{"compound": "thermal ALD of Ru on Ru(0001) from Ru(C6H6)(tmm), then O3, then H2", "system": "doses: 10 Pa for 2 s then 100 Pa for 10 s then 100 Pa for 10 s, with 5 s purges, tmm: trimethylenemethane", "method": "a mean-field microkinetic model on rev-vdW-DF2 (worse than guessing on published processes)", "remark": "this model missed its lab check; the model has no sink for the precursor's carbon, so any that stays limits growth; no growth of Ru, with solid RuO2 favoured; that may be false, as this functional puts deposition too far uphill; the lack of growth may be false, as a ligand can't leave in the model", "net Ru atom uptake per ALD cycle at 100 °C [atoms/nm²]": 0.00}